Simulation summary

Within PBEsol, CuPd₇P₂ (I4/mmm, #139) is found to have a bulk elastic modulus of 188 GPa.

the (1 0 0) GaAg₂BS₄ surface (I4̄, #82) (5.5 Å slab) was studied in HSE06, where its ⟨d_NN⟩ equals 2.092 Å, its geometric slab thickness excluding atomic radii equals 4.369 Å and its separation of the closest pair of atoms equals 1.896 Å.

The (11-20) surface of Fe3Co2Ni (P3m1) (7.3 Å film) was studied in r2SCAN (remark: not the ground state), where its work function Φ equals 4.1 eV.

Within LDA, Ni₃Pt₂ (I4/mmm, #139) is found to have an electronic DOS in a window of about ±0.4 eV centered on the Fermi energy of 1.720 states/eV per atom, a spin polarization around the Fermi energy of -35.11 % and a largest single-site spin moment (m_max) of 0.628 μB.

Within rMS-RPBEl, the (110) surface of Li2MgIn (Fm-3m) (7.0 Å film) is found to have an electronic DOS in a window of about ±0.2 eV centered on the Fermi energy of 0.444 states/eV per atom.

A two-dimensional structure of CdCl2-type CoCl₂ (R3̄m, #166) (3-layer) was studied in r²SCAN+SOC, where its ionization potential (IP) equals 6.9 eV.

A C_{N} center in antiperovskite InLa₃N (Pm3̄m, #221) (25% C-doped) was studied in r2SCAN, where its a-axis lattice constant equals 5.164 Å, its mean distance between the dopant and its 6 nearest neighbours equals 2.590 Å and its relative change in volume per atom equals 1.528 %.

Within HSE06, an Al_{In}× center (site 1 of 2) in Al₃GaIn₂P₆ (C2, #5) (36-atom cell, chemical potentials of the pure elements) (remark: doubtful: it includes the strain energy of another functional's geometry) is found to have a formation energy E_f of -0.8 eV.